DFT results

Calculations on Cr3C2N in R-3m with GGA-PBE yield a magnetization M of 0.00 μ_B/atom. Calculations on Na3AlAs2 in #72 with GGA-PBE yield a magnetization M of 0.00 μ_B/atom. With GGA-PBE, we obtain for C40 TaSi2 in #181 a magnetization M of 0.00 μ_B/atom. Calculations on Cs2TiBr6 in #225 with r²SCAN yield a magnetization M of 0.00 μ_B/atom. Calculations on Mg2MoO4Br2 in P42/mmc with GGA-PBE yield a magnetization M of 0.00 μ_B/atom. Calculations on SrLaNi4Pt6 in #191 with r²SCAN yield a magnetization M of 0.01 μ_B/atom. With r²SCAN, we obtain for Na2Au3In in #194 a magnetization M of 0.00 μ_B/atom. With r2SCAN+rVV10, we obtain for LiAgTe in P4/nmm a magnetization M of 0.00 μ_B/atom. Calculations on La2ScAlO6 in #12 with HSE yield a magnetization M of 0.00 μ_B/atom. Calculations on Cs2Ca2BrCl5 in I4/mmm with r2SCAN+rVV10 yield a magnetization M of 0.00 μ_B/atom. Calculations on Ca2TiVO6 in #14 with r2SCAN+U (remark: the magnetic order is undecided) yield a magnetization M of 0.00 μ_B/atom. Calculations on Tl4PbSe3 in #140 with r²SCAN yield a magnetization M of 0.00 μ_B/atom.